When the (110) face of half-Heusler RuSbV (12.7 Å film) is calculated with DFT (LDA), the electron affinity is 4.56 eV.

We ran r2SCAN+D3(BJ) on the (010) face of Ag4Se4Si (Cm, monoclinic) (8.8 Å film) and found that its electron affinity is 5.16 eV.

We ran HISS+SOC on the (010) face of Mg2O3Sr (Immm, orthorhombic) (4.1 Å film) and found that its electron affinity is 1.32 eV.

We ran DFT-PBEsol on the (11-20) surface of Li2TiN2 (P-3m1) (9.1 Å film) and found that its electron affinity is 2.34 eV.

We ran DFT-PBEsol on a 2D form of BiSbSeTe2 and found that its electron affinity is 4.46 eV.

We ran HSE06+D3(BJ) on a 2D form of Br2CdI2Pb (C2/m, monoclinic) (1 layer) and found that its electron affinity is 3.45 eV.

We ran HISS on the (110) surface of MgZnS2 (I-42d) (5.9 Å film) and found that its electron affinity is 2.73 eV.

We ran hybrid DFT (HSE06) on the (101) face of Ca4InSb (P4/mmm, tetragonal) (17.2 Å film) (remark: doubtful: this k-mesh is coarse for a metal) and found that its electron affinity is 2.32 eV.

We ran r2SCAN+D3(BJ) on a sheet of VPt3S2Se6 (Pm) (2 layers) and found that its electron affinity is 5.30 eV.

We ran DFT (r2SCAN) on the (010) face of Cu2HfSe5Sr2 (C2/m, monoclinic) (8.0 Å film) and found that its electron affinity is 2.98 eV.

We ran PBEsol+U on the (010) face of zirconium titanate (P2/c, monoclinic) (10.2 Å film) and found that its electron affinity is 4.42 eV.

When the (110) face of chalcopyrite CdSb2Sn (18.4 Å film) is calculated with DFT-PBEsol, the electron affinity is 4.41 eV.